DFT results

| compound | space group | case | theory | calculated VBM–CBM gap [eV] |
|---|---|---|---|---|
| Mo5Ti | No. 65 | - | HSE06 | 0.00 |
| diphosphorus triselenide | No. 164 | - | HSE06+D3(BJ) | 0.38 |
| Cs2GeCl3Br | No. 107 | - | HSE06 | 2.36 |
| AlMgCsP2 | No. 12 | on the lattice of CsCdAlP2 | HSEsol | 2.20 |
| BiTl2SbO8 | No. 71 | - | HSE06 | 0.24 |
| PbPd5As | No. 123 | -1.6% biaxial strain in the (001) plane | OFR2 | 0.00 |
| BiAu2Sr2 | No. 127 | - | mBEEF | 0.00 |
| LiTaS3 | Pnma | +3% biaxial strain in the (010) plane | GW (G0W0@r2SCAN) | 1.99 |